DFT results

Q: What does GGA-PBEsol give for monoclinic BEL (La2Be2O5) in C2/c?
A: The formation enthalpy is -3.2 eV atom⁻¹.

Task: estimate the r²SCAN result for rhombohedral intermetallic V6MnGa in R-3m.
Answer: maximum on-site magnetic moment 1.01 μB, spontaneous magnetization 0.00 T and magnitude of the spin polarisation P at the Fermi energy 0.00 %

Q: What does r²SCAN give for a (30-32) slab of hexagonal intermetallic ErRhSn in P-62m?
A: The work function φ is 4.0 eV.

Task: estimate the r2SCAN+rVV10 result for monoclinic BaC2O2N4·3H2O in P21/c.
Answer: total magnetic moment per atom 0.0 μB/atom